Simulation summary

| Compound | Space group | Case | Functional | Electron band mass [m₀] |
|---|---|---|---|---|
| InAl3O6 | Cm | - | DFT-PBE | 0.34 |
| MgZnO2 | Cm | -1.2% uniaxial strain along [010] | DFT-PBE | 0.26 |